First-principles data

When Cl_O in a-InGaZnO4 (cooling rate 270 K/ps) is calculated with DD-PBE0 (remark: a learned potential made the glass; not checked against measurements; the sites that gave a value needn't be typical), the standard deviation over sites of the reaction energy for filling the O vacancy from ½Cl2 (charge 0 when empty, +1 when filled, Fermi level at the CBM) is 0.54 eV and the standard deviation over sites of the reaction energy for filling the O vacancy from ½Cl2 (charge +2 when empty, +1 when filled, Fermi level at the CBM) is 1.03 eV.

We ran HSE06 (relaxed in HSE06) on F on O's site in amorphous In-Ga-Zn oxide (In:Ga:Zn = 5:1:6) (remark: a learned potential made the glass; not checked against measurements; the sites that gave a value needn't be typical) and found that its standard deviation over sites of the reaction energy for filling the O vacancy from ½F2 (charge +2 when empty, +1 when filled, Fermi level at the CBM) is 0.40 eV.